{"compound": "ZnGe2O5", "space_group": "C2/c", "method": "r²SCAN", "remark": "doubtful", "hole effective mass m_h* harmonically averaged over directions [m₀]": 2.422}
{"compound": "Pt4Ni3Pd3Cu2", "space_group": "I4/mmm", "method": "HSE06", "calculated band gap E_g [eV]": 0.0}
{"compound": "NaLi4NBr2", "space_group": "R-3m", "method": "PBEsol", "remark": "without LO-TO splitting", "top zone-centre optical mode [cm⁻¹]": 669}
{"compound": "Sn5S6Se4", "space_group": "Cm", "system": "P substitutional on Se (site 3 of 4), site fraction 1/8", "method": "LDA", "remark": "doubtful", "total spin moment per cell [μ_B]": 0.000, "largest on-site spin moment [μ_B]": 0.000}
{"compound": "(10-10)-oriented Mg2Ag3In surface", "space_group": "P-3m1", "system": "4.1 Å thin film", "method": "HSE06", "calculated band gap E_g [eV]": 0.0}
{"compound": "Mg3Zn2Sn", "space_group": "P4/mmm", "system": "(110) surface, 7.0 Å film", "method": "BEEF-vdW", "work function [eV]": 4.1}
{"compound": "Mg3CdS4", "space_group": "P-43m", "system": "Te substitutional on S, site fraction 1/16", "method": "PBEsol", "calculated widest DOS gap near the Fermi level E_F [eV]": 2.180, "calculated energy gap between occupied and unoccupied states [eV]": 2.180}
{"compound": "Sb2Te3Se2", "space_group": "Cm", "method": "rev-vdW-DF2", "bulk modulus [GPa]": 14}